amorphous Ti51Si49 oxide / r2SCAN+rVV10 (remark: a learned potential made the glass) / ρ 2.929 g/cm^3 / Young's modulus E 74.8 GPa / avg. CN of cations 4.47 / mean bond length 1.752 Å / E_form -3.10 eV atom⁻¹
amorphous La48Hf44Zr8 oxide / r2SCAN+rVV10 (remark: a learned potential made the glass) / ρ 7.460 g/cm^3 / Young's modulus E 111 GPa / avg. CN of cations 6.57 / mean bond length 2.304 Å / E_form -3.76 eV atom⁻¹
a-Ge–As–Se–S (20 at.% Ge, 19 at.% As, 37 at.% Se and 24 at.% S) / r2SCAN with HSE06's shift (remark: a learned potential made the glass; this method failed a lab check: Tauc gap, between like materials) / calculated Tauc-plot optical bandgap 1.90 eV
amorphous indium zinc magnesium oxide (Zn/(In+Zn+Mg) = 0.36, Mg/(In+Zn+Mg) = 0.11) / r2SCAN+rVV10 (remark: a learned potential made the glass) / ρ 6.245 g/cm^3 / Young's modulus E 111 GPa / avg. CN of cations 5.00 / mean bond length 2.095 Å / E_form -1.80 eV atom⁻¹